Computed values

At the r2SCAN+rVV10 level, a free-standing (001) film of 6 cation layers cut from antipolar orthorhombic (Pbca) Hf0.5Zr0.5O2 (indexed on a 10.0 × 5.2 × 5.1 Å cell, Hf and Zr in alternate planes, bare, doped with 1 La for Hf and 1 interstitial H per 53 Å² cell, dopants in the second cation layer) (remark: not checked against measurements) shows a solution energy relative to hexagonal La₂O₃, H₂O and monoclinic HfO₂ of -0.694 eV per La and a change in vacuum-level offset upon doping (face nearer the dopants minus far face) of -0.05 eV.